formula, space group, case, functional, surface formation energy [J/m2]
BiAs3Te6, R3m, (0001) surface, r2SCAN+rVV10, 0.18
ordered In₀.₁₂₅Al₀.₈₇₅N, "Cm, no. 8", (0 2 3) surface, DFT (r2SCAN), 2.24